formula & space group & system & functional & work function Φ [eV] & experiment \\
\hline
W & Im-3m & (110) surface, 8.9 Å film & GGA-PBE & 4.89 & work function = 5.15 eV (bcc, single crystal, (110) face, contact potential difference) \\